{"compound": "AlMe2Cl adsorbed on bare Si(111), with adatoms and rest atoms (2×2)", "system": "0.65 intact molecules per nm²", "method": "r2SCAN+rVV10", "remark": "partly dissociated, with a bond stretched by over 18%; at best metastable, as a reacted form is lower in r2SCAN+rVV10", "sum of the net atomic Bader charges over the adsorbate [e]": -0.06, "vacuum energy level shift on adsorption [eV]": 0.02}
{"compound": "Al-substituted ZnO (P63mc, Zn-site dopant fraction 2.78%, dopant concentration 1.2×10²¹ cm⁻³)", "system": "regularly spaced neutral dopants, constrained to the pristine r2SCAN cell", "method": "DFT-r2SCAN", "remark": "the same calculation in HSE06 missed its lab check", "change in optical m* on switching on spin-orbit coupling for the pristine host in the rigid-band approximation (RBA) at the same n-type carrier density [%]": 0.0}
{"compound": "Os2Al3", "space_group": "I4/mmm, #139", "method": "r2SCAN with spin–orbit coupling + Boltzmann transport", "remark": "the same calculation in r2SCAN missed its lab check", "electrical resistivity due to phonon scattering at 295 K, current along a [μΩ-cm]": 15.1, "phonon-limited electrical resistivity along c at 295 K [μΩ-cm]": 62.7, "orientationally averaged phonon-limited resistivity at 295 K [μΩ-cm]": 20.3}
{"compound": "dicobalt hexacarbonyl tert-butylacetylene adsorbed on α-cristobalite SiO2(101) with 4.9 single silanols per nm²", "system": "0.61 intact molecules per nm²", "method": "r2SCAN+rVV10", "remark": "this method missed its lab check", "adsorption energy (negative if bound) [eV]": -0.88}
{"compound": "alpha-Al2O3", "space_group": "R-3c", "system": "C on O's site next to interstitial H, charge +3, C1 symmetry, atom: the defect's C, with 1 H, 2 O and 2 Al as neighbours", "method": "DFT-r2SCAN", "ωE (stiffest axis, all other atoms clamped) [cm^-1]": 1096, "middle principal Einstein frequency of the atom with the rest of the lattice held fixed [cm^-1]": 800, "single-atom vibrational frequency in the softest direction with all other atoms frozen [cm^-1]": 678}
{"compound": "Al–I scission in adsorbed Al(N(CH3)2)2I yielding surface-bound Al(N(CH3)2)2 and I fragments on Al/Sc-terminated Al3Sc(111)", "method": "rev-vdW-DF2", "remark": "this method missed its lab check; no saddle, as the path falls straight to the products", "Ea along the proposed path (from the adsorbed reactant) [eV]": 0.02, "maximum energy along the proposed reaction path, relative to the gas-phase reactant [eV]": -2.18}
{"compound": "the reaction CH3NHC* → CH3NC* + H* on Ru(0001)", "method": "RPBE//rev-vdW-DF2", "remark": "not checked against measurements", "ΔEr (each adsorbed species calculated separately) [eV]": 0.15}
{"compound": "gas-phase dissociative electron attachment e⁻ + SiMe3(OEt) → SiMe2(OEt) + CH3⁻", "method": "ωB97M-V//ωB97X-D3(BJ)", "remark": "not checked against measurements", "thermodynamic threshold (T = 0 K) [eV]": 4.01}
{"compound": "gaseous SnCl3(OMe)", "system": "name: trichloro(methoxo)tin", "method": "ωB97M-V//ωB97X-D3(BJ)", "cation relaxation energy (E_relaxed − E_neutral geometry) [eV]": -0.83, "E(anion, optimized) − E(anion, neutral geometry) [eV]": -1.32}
{"compound": "CH3C(CH)N adsorbed on the Si-terminated CoSi2(111) surface", "method": "rev-vdW-DF2", "Bader net charge Q_ads [e]": -1.67, "adsorbate-induced work function change, one adsorbate per 1.12 nm² [eV]": -0.56, "highest harmonic wavenumber of the adsorbate [cm^-1]": 3082}
{"compound": "InGaZnO4", "space_group": "P2/m, #10", "system": "W–vacancy defect pair (W_In–V_Ga), Ga and Zn ordered in rows, charge +2, spin 1, on the In site with 6 O at a mean 2.19 Å, about C1 symmetry, nucleus: Ga with 5 O at 1.86 to 2.17 Å, 4.01 Å from the atom with the most spin", "method": "DD-PBE0 on HSE06 geometries", "remark": "the isotropic part lacks core polarization", "Fermi contact term for ⁶⁹Ga [MHz]": -46.1, "dipolar hyperfine coupling T(⁶⁹Ga) (A∥ = A_iso + 2T) [MHz]": -0.49}
{"compound": "S-for-Si substitution at the Σ5 (210)[001] STGB of fluorite NiSi2", "system": "one solute per 1.30 nm² of boundary area", "method": "RPBE", "remark": "not checked against measurements; the cut leaves faces that lie above the crystal's plain ones", "Rice-Wang change in cleavage work per impurity atom (negative when embrittling), impurity at its minimum-energy site on either cleaved surface [eV]": -1.61}
{"compound": "unsupported 6-cation-layer HfO2 (101) slab cleaved from the tetragonal P42/nmc phase", "system": "indexed on a 3.6 × 3.6 × 5.2 Å cell, bare, doped with 2 N for O and 1 O vacancy per 45 Å² cell, dopants in the middle layers", "method": "one-shot HSE06 on r2SCAN+rVV10 orbitals and geometries", "remark": "not checked against measurements; the doped film is only metastable; the k-mesh can miss a band edge", "ionization potential (IP) at the face with the higher vacuum level [eV]": 7.49, "depth of the valence band maximum below the lower of the two surface vacuum levels [eV]": 7.15, "EEA on the high-vacuum-level side of the film [eV]": 2.42, "EEA on the low-vacuum-level side of the slab [eV]": 2.08, "computed energy gap (counting any surface states) [eV]": 5.1}
{"compound": "amorphous In2O3 (a-In2O3)", "system": "O atom (bonded to 4 In; 3.81 Å from the defect) at interstitial H (charge -1; as H on metal; nearest metals In at 1.8 Å, In at 2.0 Å, In at 2.2 Å, In at 3.0 Å and In at 3.4 Å)", "method": "DFT-r2SCAN", "remark": "such values missed their lab check; a learned potential made the glass; usually not the lowest form at this charge; includes a lasting rearrangement of the glass", "oxygen-17 quadrupolar coupling C_Q [MHz]": -2.16, "asymmetry ηQ of the quadrupole coupling tensor": 0.56}
{"compound": "β-Si3N4", "space_group": "P63/m, #176", "system": "substitutional Ir on the Si site, net magnetization 1 μB (q = -4), 0 μB (q = -5)", "method": "HISS", "remark": "an unsure charge correction; such barriers missed their lab check, and real ones can be far lower", "electron capture barrier Eb (classical, CCD, initial charge state q = -4) [eV]": 0.05, "Eb (Marcus), electron capture, q = -4 [eV]": 0.04}
{"compound": "wurtzite AlN with Ca on 12.5% of the cation sites and Hf on 12.5% of the cation sites", "system": "stress-free, one quasi-random Al36Ca6Hf6N48 cell, single domain", "method": "DFT-PBEsol", "remark": "the same calculation in r2SCAN+rVV10 missed its lab check", "piezoelectric strain coefficient d33 [pm/V]": 15.3, "piezoelectric strain coefficient d31 [pm/V]": -5.9, "piezoelectric strain coefficient d15 [pm/V]": -3.5, "d33,f (clamped film, along c) [pm/V]": 9.20}
{"compound": "wurtzite-structure AlN containing 8.33 at.% boron and 8.33 at.% gadolinium relative to total cations", "system": "zero stress, one Al40B4Gd4N48 special quasirandom structure (SQS)", "method": "DFT-HSE06", "remark": "this method missed its lab check; 4f levels left out", "computed energy gap (counting any defect levels) [eV]": 4.6}
{"compound": "WSi2", "space_group": "I4/mmm, #139", "system": "C11b phase, strained along the (001) normal, no lateral cell relaxation", "method": "DFT-r2SCAN", "remark": "not checked against measurements; approximate; only a few wavevectors were tested", "critical true stress σc (phonon instability occurs first) [GPa]": 35.6, "engineering strain at which the crystal first becomes unstable in tension [%]": 10.4}
{"compound": "non-crystalline In–Ga–Zn oxide with [In]:[Ga]:[Zn] = 4:1:1", "system": "O atom (neighbours Zn at 1.94 Å (which has 4 O), Zn at 1.95 Å (4 O), In at 2.10 Å (5 O), In at 2.38 Å (6 O); 2.38 Å from the defect) at interstitial H (charge 0; as H on metal; nearest metals Zn at 2.0 Å, In at 2.2 Å, Zn at 2.6 Å, In at 2.8 Å and In at 3.1 Å)", "method": "LAK on r2SCAN geometries", "remark": "a learned potential made the glass; the structure isn't a minimum in HSE06; this form is never the stable one in HSE06", "isotropic hyperfine interaction constant of the ¹⁷O nucleus [MHz]": -23.0, "¹⁷O hyperfine tensor eigenvalue closest to zero [MHz]": -3.9, "intermediate-magnitude ¹⁷O A-tensor principal component [MHz]": -4.0, "principal ¹⁷O HFCC (largest in magnitude) [MHz]": -61.2}
{"compound": "Al(CH3CH(CH2)CH3)2(acac) adsorbed on Al/Co-terminated CoAl(110)", "system": "acac: acetylacetonate", "method": "optB88-vdW//rev-vdW-DF2", "remark": "the same calculation in rev-vdW-DF2 missed its lab check on binding energies", "harmonic ΔG_ads at 200 °C, 10 Pa [eV]": -0.40, "harmonic ΔG_ads at 300 °C, 10 Pa [eV]": -0.04, "harmonic ΔG_ads at 400 °C, 10 Pa [eV]": 0.33}
{"compound": "gas-phase reaction Si(OMe)4 → Si(OMe)3 + OMe", "method": "CCSD(T)//PBE0-D3(BJ)", "remark": "not checked against measurements", "bond-breaking enthalpy at 298 K [kJ mol⁻¹]": 525.5}
{"compound": "unsupported 8-cation-layer Hf0.5Zr0.5O2 (112) slab cleaved from the tetragonal P42/nmc phase", "system": "top and bottom each with 1 replacement(s) of one O by 2 Cl per 37 Å² cell, alternating atomic layers of Hf and Zr, (hkl) in the 3.6 × 3.6 × 5.2 Å setting", "method": "PBEsol on r2SCAN+rVV10 geometries", "remark": "not checked against measurements; the film left that phase as it relaxed, and what it became depends on the search", "slab excess energy over the bulk crystal and isolated HCl and H2O at 0 K, divided by the combined area of both faces [J/m^2]": 0.362, "energy measured from bulk monoclinic (P21/c) and reservoirs of free HCl and H2O at 0 K [meV per cation]": 210.3, "size of the vacuum-level shift from one face to the other [eV]": 0.00}
{"compound": "wurtzite ZnO", "space_group": "P63mc", "system": "Ga on Zn's site next to a vacancy of Zn, charge +1, spin 1, about Cs symmetry, nucleus: Zn with 4 O at 1.94 to 2.00 Å, 2.0 Å from the atom with the most spin, mean of 2 alike, the higher in isotropic coupling's size of 2 such", "method": "DFT-HSE06", "⁶⁷Zn electric quadrupole coupling e²qQ/h [MHz]": 17.4, "asymmetry of the EFG tensor": 0.26, "atomic spin population (Voronoi partitioning) [electrons]": 0.006, "spin-up minus spin-down s occupation in the atom's PAW sphere [electrons]": -0.005, "Np↑ − Np↓ in the atom's PAW sphere [electrons]": -0.006, "d-orbital spin population in the atom's PAW sphere [electrons]": 0.017}
{"compound": "O-site Cl dopant in amorphous InGaZnO (In/Ga/Zn = 2/1/2)", "system": "Fermi level at the CB minimum, reservoirs ½Cl2 and ½O2", "method": "HISS", "remark": "a learned potential made the glass; not checked against measurements", "root-mean-square deviation of the formation energy from its site average, charge +1 [eV]": 0.42}